Calculated properties

At the LAK on r²SCAN geometries level, a Zn atom (bonded to 5 O at 1.94 to 2.32 Å) in amorphous phase of InGaZnO₄ (3 K/ps quench) (defect-free, quenched sample 5) (remark: such values missed their lab check; a learned potential made the glass) shows a quadrupole coupling C_Q of ⁶⁷Zn of -15.2 MHz.